Calculated properties

r2SCAN meta-GGA run on CoSc6AlO12 (space group R-3), temperature: 300 finished: r2SCAN BTE lattice thermal conductivity along c at 300 K = 16.40 W m-1 K-1